Calculations on non-polar orthorhombic (Pbcn) Hf0.5Zr0.5O2 with Ti on 6.25% of the cation sites (clamped to the polar phase's (001) plane at -2% biaxial strain, in its own lowest orientation, one quasi-random Hf15Zr15Ti2O64 cell) with r²SCAN (remark: not checked against measurements) yield an energy difference from the polar Pca2_1 film, E − E_film(Pca2_1) of -10.0 meV per formula unit.